RhBiO in P4/nmm was studied in r2SCAN+rVV10, where its energy of formation equals -0.28 eV per atom.
Within r2SCAN, delafossite CuGaO2 in R-3m is found to have an energy of formation of -1.51 eV per atom.
Within PBEsol, Mo6NbS8 in P1 is found to have an energy of formation of -0.79 eV per atom.
Co3GeSi5 in P-3m1 was studied in r2SCAN, where its energy of formation equals -0.32 eV per atom.
ThSiSeS3 in C2 was studied in r2SCAN, where its energy of formation equals -1.43 eV per atom.
Cs20Ag8BiCu2Ta9Te40 in F222 was studied in r2SCAN+rVV10, where its energy of formation equals -0.77 eV per atom.
rutile TiO2 was studied in HSE06, where its energy of formation equals -3.18 eV per atom. Measurements on TiO2 (P42/mnm) find a formation enthalpy of -944 kJ/mol (rutile, 298 K).
Within r2SCAN, VGaNa4N4 in I222 is found to have an energy of formation of -0.54 eV per atom.